Crystal & Symmetry & Method & Result \\
\hline
AgAu$_2$Zn & Immm & DFT-r2SCAN & ρλ product along the least favorable axis 9.98 ×10⁻¹⁶ Ω m² \\
K$_2$MoAs$_2$O$_9$ & P2$_1$/c & DFT-r2SCAN & modulus of rigidity (G) 19.3 GPa; elastic modulus (E) 49.5 GPa; Poisson's ratio (μ) 0.28; theoretical density 3.49 g cm⁻³; inverse volume compressibility 33.1 GPa; Ranganathan–Ostoja-Starzewski anisotropy index 2.1 \\